Computed values

1. 4H-SiC in P63mc, Ru on Si's site, 4H polytype, hexagonal (h) Si site, neutral, averaged over directions: PBEsol (partly with r2SCAN force constants) + T-matrix and Boltzmann transport (remark: the same calculation in r2SCAN missed its lab check; from a small supercell, whose images affect the defect strongly) phonon thermal conductivity at 300 K and a defect density of 1 × 10¹⁷ cm⁻³ 419 W m⁻¹ K⁻¹, phonon thermal conductivity at 300 K and a defect density of 1 × 10¹⁸ cm⁻³ 386 W m⁻¹ K⁻¹, 300 K lattice thermal conductivity at a defect density of 1E19 cm-3 300 W m⁻¹ K⁻¹, lattice thermal conductivity (LTC) with 1 × 10^20 defects/cm^3 at T = 300 K 163 W m⁻¹ K⁻¹